Computed values

Within HSE06, Ca5NbN4F2 [Amm2, #38] is found to have a calculated band-gap energy of 0.99 eV.

Li3AgNp2Se6 [C2/m, #12] was studied in r2SCAN, where its NN Li–Se separation equals 2.74 Å, its NN Np–Se separation equals 2.82 Å and its NN Ag–Se separation equals 2.92 Å.

Electrons in AgSc(SO4)2 [C2/m] was studied in HSE06 + SOC, where its peak τ-scaled power factor σS²/τ at room temperature equals 9.6 ×10¹⁰ W/(m K² s), its peak τ-scaled power factor σS²/τ at 600 K equals 17 ×10¹⁰ W/(m K² s) and its peak τ-scaled power factor σS²/τ at 900 K equals 20 ×10¹⁰ W/(m K² s).

Within r2SCAN, the 193Ir Mössbauer spectrum of Fe2NiIr [Pmmm] is found to have a quadrupolar splitting for Ir of 2.72 mm/s, a V_zz at the Ir nucleus of 17.4 ×10²¹ V/m² and an Ir quadrupolar asymmetry parameter η_Q of 0.28.